{"compound": "amorphous InGaZnO4 (cooled at 270 K/ps)", "system": "O atom (bonded to 2 In, 1 Ga and 1 Zn at 2.03 to 2.17 Å), defect-free, quenched sample 1", "method": "HSE06 on r2SCAN geometries", "remark": "such values missed their lab check; a learned potential made the glass", "electric quadrupole coupling constant C_Q of the O-17 nucleus [MHz]": -0.94}